Compound; Space group; Theory; Result; experimental value
LaPd3S4; Pm-3n; r²SCAN; "reflectivity for light of wavelength 450 nm 37 %; reflectivity for light of wavelength 550 nm 37 %; reflectivity for light of wavelength 633 nm 42 %; reflectivity for light of wavelength 650 nm 42 %"; -
Ag6Zn5Al; Cmmm; r²SCAN; "ε2^inter(0.5 eV) 31; ε2^inter(0.75 eV) 7.8; ε2^inter(1 eV) 3.2; ε2^inter(1.25 eV) 1.7; ε2^inter(1.5 eV) 1.7; ε2^inter(2 eV) 11"; -
Fe2AuCl6; C2; r2SCAN+U+rVV10; "⟨q_Bader⟩(Fe) 1.44 e; ⟨q_Bader⟩(Au) 0.42 e; ⟨q_Bader⟩(Cl) -0.55 e"; -
La2Pt4AlGe3; P-4m2; r²SCAN; calculated band gap in the presence of spin-orbit coupling 0.00 eV; -
LaMgCu2Ge2; P-3m1; r²SCAN; "⟨q_Bader⟩(La) 1.48 e; ⟨q_Bader⟩(Mg) 1.61 e; ⟨q_Bader⟩(Cu) -0.50 e; ⟨q_Bader⟩(Ge) -1.05 e"; -
TlMn3(BO3)4; C2; r2SCAN+U; "hole effective mass at 19° from the c axis 1.5 m₀; hole effective mass at 19° from the a* axis 5.5 m₀; mh* along b 5.8 m₀"; -
PdVTe4; Cm; r2SCAN+rVV10; ρλ along the worst axis 60.9 ×10⁻¹⁶ Ω m²; -
Ti3Sb2(PO4)6; R3; r²SCAN; "effective hole mass parallel to the ab plane 8.6 m₀; hole effective mass along the c axis 14 m₀"; -
RhPt3Ge4; Pm; r²SCAN; "400–700 nm absorption cross section per volume of a sphere in water in the small-particle limit 11 μm²/μm³; 700–1350 nm absorption cross section per volume of a sphere in water in the small-particle limit 4.6 μm²/μm³"; -
MgAg2ZnIn; P3m1; r²SCAN; "plasma frequency 6.64 eV; rms Fermi velocity ⟨v_F²⟩^(1/2) 11.6 ×10⁵ m/s; product of resistivity and mean free path 13.2 ×10⁻¹⁶ Ω m²; min. plasma freq. 6.61 eV; highest plasma frequency ωp in any direction 6.65 eV; ρ0λ along the best axis 12.9 ×10⁻¹⁶ Ω m²"; -
Na4Sc3AsS8; R-3m; r²SCAN; energy separation between the two highest valence bands 0.61 eV; -
MnHfV2O6; P1; r2SCAN+U; E_f -2.78 eV/atom; -
CuIrS2; P2/m; r²SCAN; "EFG Vzz (Cu) 7.34 ×10²¹ V/m²; EFG asymmetry (Cu) 0.68; magnitude of e²qQ/h at the Cu site 39.0 MHz; position of the highest-frequency peak in the copper NQR spectrum 21.0 MHz"; -
Ti4Ga3; P6/mmm; r²SCAN; "EFG Vzz (Ga) -6.74 ×10²¹ V/m²; EFG asymmetry (Ga) 0.69; magnitude of e²qQ/h at the Ga site 27.9 MHz; position of the highest-frequency peak in the gallium NQR spectrum 15.0 MHz"; -
Y3CoAl3Sn2; P-62m; r²SCAN; "EFG Vzz (Al) -2.46 ×10²¹ V/m²; EFG asymmetry (Al) 0.19; magnitude of e²qQ/h at the Al site 8.72 MHz; position of the highest-frequency peak in the aluminum NQR spectrum 2.60 MHz; EFG Vzz (Sn) -15.3 ×10²¹ V/m²; EFG asymmetry (Sn) 0.00"; -
C4H4Br2O2; Pbca; r2SCAN + spin-orbit coupling; "valence-band spin splitting Δv 0.00 meV; linear spin-splitting coefficient for holes 0.00 eV Å; spin splitting ΔCB 0.00 meV; linear spin-splitting coefficient of the conduction band 0.00 eV Å"; -
EuZnIO6; P312; r²SCAN; "effective density of states at the valence band edge at room temperature 1.6e+20 cm^-3; E(VB) − E(VB−1) in the spin channel of the valence-band maximum 0.08 eV; depth of the opposite-spin valence-band top below the VBM 0.19 eV"; -
AgMo6Se4S4; P1; r²SCAN; "4d orbital population per Ag atom (occupied states) 9.8; barycentre of the filled part of the Ag 4d band referenced to the Fermi energy -3.95 eV; 4d orbital population per Mo atom (occupied states) 5.2; barycentre of the filled part of the Mo 4d band referenced to the Fermi energy -2.60 eV; 4p orbital population per Se atom (occupied states) 4.4; barycentre of the filled part of the Se 4p band referenced to the Fermi energy -3.24 eV"; -
SnO2; I4/m; r²SCAN; E_f -1.76 eV/atom; SnO2 (P42/mnm): formation enthalpy -1.99 eV/atom (298 K)
La2RhAu; R-3m; r²SCAN; "reflectivity for light of wavelength 450 nm 45 %; reflectivity for light of wavelength 550 nm 52 %; reflectivity for light of wavelength 633 nm 64 %; reflectivity for light of wavelength 650 nm 64 %"; -
Y3BiO7; Cmcm; r²SCAN; "average volume of yttrium atoms by Bader partitioning 12.6 Å^3; average volume of bismuth atoms by Bader partitioning 12.6 Å^3; average volume of oxygen atoms by Bader partitioning 14.5 Å^3"; -
Y4Te3S4; C2/m; r2SCAN+rVV10; elastic stiffness constant C46 11.9 GPa; -
Ba7Sn(BO3)6; R-3; r²SCAN; compression modulus 68 GPa; -
Tl3Y2SbS6; C2/m; r2SCAN+rVV10; compression modulus 52 GPa; -